{"compound": "amorphous phase of In-Ga-Zn-O with 4:1:1 cation stoichiometry", "system": "In atom (bonded to 6 O at 2.11 to 2.47 Å), defect-free, quenched sample 1", "method": "r2SCAN", "remark": "such values missed their lab check, which had only other elements; a learned potential made the glass", "¹¹⁵In quadrupolar coupling constant C_Q [MHz]": -182, "EFG asymmetry parameter η": 0.45}
{"compound": "clean TiN(100)", "system": "reaction [C5H9O2]* + MoCl5 → Cl* + [C5H9O2]MoCl4* at a full inhibitor layer of pivalic acid (bound by tBuCOOH → C5H9O2* + ½ H2; 3.9 per nm²), less one molecule per cell,, 1.78 nm² cell, gas at 10 Pa", "method": "transition-state theory on rev-vdW-DF2//r²SCAN+rVV10", "remark": "not checked against measurements; each molecule is taken to wait as the bound ion; from a constrained structure, not a true saddle; the adsorbed precursor is ionized, so this holds only at about one per cell; the final products' energy is unknown; with estimated vibrations", "base-10 logarithm of the per-site net rate in s⁻¹ at 250 °C, assuming no competing reactions": -19.2, "base-10 logarithm of the per-site net rate in s⁻¹ at 400 °C, assuming no competing reactions": -15.4, "base-10 logarithm of the per-site net rate in s⁻¹ at 550 °C, assuming no competing reactions": -13.0}
{"compound": "gaseous NbF5(AsH3)", "system": "name: (arsine)pentafluoroniobium", "method": "ωB97M-V without VV10//ωB97X-D3(BJ)", "electric dipole moment [D]": 3.73}
{"compound": "diamond cubic Si", "space_group": "Fd3̄m", "system": "arsenic–zinc complex (As_Si–Zn_Si), charge +1, spin 1, about C3v symmetry, nucleus: Si with 4 Si at 2.35 to 2.36 Å, 7.7 Å from the atom with the most spin, mean of 6 alike", "method": "PBEsol on HSE06 geometries", "remark": "the ground state is unsure; probably depends on the cell's size", "Voronoi spin population of the atom [electrons]": 0.015}